beta-Si3N4 (space group P63/m), interstitial O / HSE (remark: a lower state may be missing; a further charge may be stable; this method missed its lab check) / minimum stable charge state -2 e
bixbyite In2O3 (space group Ia-3), Rh on the In site, substitutional site 8a, coordination number 6 with O ligands, mean bond length at the site 2.18 Å / DD-RSH-CAM (remark: a further charge may be stable) / minimum stable charge state 0.00 e
alpha-GeTe (space group R3m), interstitial Cr atom / r²SCAN+rVV10 with HSE06 band edges (remark: a lower state may be missing; a further charge may be stable; this method missed its lab check) / minimum stable charge state 0.00 e
zinc-blende Ge0.5Si0.5, Fe on the Ge site / r²SCAN with HSE06 band edges (remark: a further charge may be stable; a charge may not be stable; this method missed its lab check) / minimum stable charge state -2 e
wurtzite BeO (space group P63mc), N on the O site / HSE (remark: not checked against measurements) / minimum stable charge state -1 e
Cu2O (copper oxide) (space group Pn-3m), interstitial Ru atom / r²SCAN with HSE06 band edges (remark: a lower state may be missing; a further charge may be stable) / minimum stable charge state -1 e
monoclinic As2Te3, interstitial C atom / r²SCAN+rVV10 with HSE06 band edges (remark: a further charge may be stable; a lower state may be missing; this method missed its lab check) / minimum stable charge state 0.00 e
zinc-blende CdS (space group F-43m), As on S's site / HSE (remark: a further charge may be stable; not checked against measurements) / minimum stable charge state -1 e
sapphire (Al2O3), Ce on the Al site / DD-RSH-CAM (remark: not checked against measurements) / minimum stable charge state 0.00 e
ZnO (zinc oxide), interstitial Pd atom / DD-RSH-CAM (remark: a lower state may be missing; a further charge may be stable; this method missed its lab check) / minimum stable charge state 0.00 e
YAl3N4 (yttrium aluminum nitride) (space group Cm), Ni on the Al site, ordered alloy, Wyckoff position 2a, coordinated by 4 N at an average distance of 1.96 Å / DD-RSH-CAM (remark: a further charge may be stable; this method missed its lab check) / minimum stable charge state -1 e
HfZrO4 (space group P21), Ge on Hf's site, an ordered alloy / r²SCAN with HSE06 band edges / minimum stable charge state -2 e
h-BN (space group P63/mmc), interstitial Si / r²SCAN+rVV10 with HSE06 band edges (remark: a lower state may be missing; a charge may not be stable) / minimum stable charge state -3 e
Pb2ZrTiO6 (lead zirconium titanium oxide) (space group R3m), Nb on the Zr site / HSE (remark: the carriers may be the host's own; a charge may not be stable; this method missed its lab check) / minimum stable charge state -1 e
tungstenite (WS2) (space group P63/mmc), Ba on the W site / DD-RSH-CAM (remark: a charge may not be stable; a further charge may be stable) / minimum stable charge state -2 e
fluorite CaF2, interstitial Mg atom / r²SCAN with HSE06 band edges (remark: a lower state may be missing; the guest may have taken a host atom's site; the carriers may be the host's own; a further charge may be stable) / minimum stable charge state 0.00 e
hexagonal La2O3, Ti on the La site / r²SCAN with HSE06 band edges (remark: a charge may not be stable; a further charge may be stable; this method missed its lab check) / minimum stable charge state -5 e
monoclinic HfO2 (space group P21/c), interstitial Mn atom / HSE (remark: a lower state may be missing; this method missed its lab check) / minimum stable charge state -1 e
zinc-blende GaAs (space group F-43m), Ni on Ga's site / r²SCAN with HSE06 band edges (remark: a charge may not be stable; this method missed its lab check) / minimum stable charge state -2 e
GeSi3 (space group P-4m2), interstitial C, an ordered alloy / DD-RSH-CAM (remark: a lower state may be missing; a charge may not be stable; this method missed its lab check) / minimum stable charge state -1 e
ordered In0.75Al0.25As (space group P-43m), Cu on the Al site, atomically ordered alloy / DD-RSH-CAM (remark: a charge may not be stable; this method missed its lab check) / minimum stable charge state -2 e
beta-SiC, Fe on the Si site / DD-RSH-CAM (remark: this method missed its lab check) / minimum stable charge state -1 e
zinc-blende AlAs (space group F-43m), interstitial Mg / DD-RSH-CAM (remark: a further charge may be stable; a lower state may be missing; the guest may have taken a host atom's site; this method missed its lab check) / minimum stable charge state 0.00 e
low quartz (SiO2), Pd on the Si site / r²SCAN with HSE06 band edges / minimum stable charge state -4 e
zinc-blende AlP (space group F-43m), Co on Al's site / HSE (remark: this method missed its lab check) / minimum stable charge state -1 e
Si2ON2 (space group Cmc21), vanadium (V, which isn't a vacancy) on Si's site / HSE (remark: the carriers may be the host's own; a charge may not be stable; this method missed its lab check) / minimum stable charge state -2 e
ZnTe (zinc telluride), interstitial Si atom / DD-RSH-CAM (remark: a lower state may be missing; the guest may have taken a host atom's site; a further charge may be stable; this method missed its lab check) / minimum stable charge state -2 e
Al7BN8 (space group Cm), In on the Al site, atomically ordered alloy, substitution at the 4b Wyckoff site, 4 neighbouring N atoms, average site–N distance 1.90 Å / r²SCAN with HSE06 band edges (remark: a charge may not be stable; the carriers may be the host's own; a further charge may be stable) / minimum stable charge state -2 e
MgO (magnesium oxide), interstitial Cr atom / HSE (remark: a lower state may be missing; this method missed its lab check) / minimum stable charge state 0.00 e
monoclinic Ga2O3, Mg on the Ga site, 4i Wyckoff site, 6 O neighbours, mean distance 2.00 Å / DD-RSH-CAM (remark: a lower state may be missing; a further charge may be stable; this method missed its lab check) / minimum stable charge state -1 e
anatase (TiO2), Si on the O site / r²SCAN with HSE06 band edges (remark: a further charge may be stable) / minimum stable charge state 0.00 e
YAG (Y3Al5O12) (space group Ia-3d), Na on Al's site, on the 16a site with 6 O neighbours at a mean 1.92 Å / r²SCAN with HSE06 band edges (remark: a lower state may be missing; a further charge may be stable) / minimum stable charge state -2 e